Simulation summary

TiNbGe (P4/nmm) by r²SCAN → K_0 162 GPa
Co8Pd (I4/mmm, tetragonal) by r²SCAN → K_0 199 GPa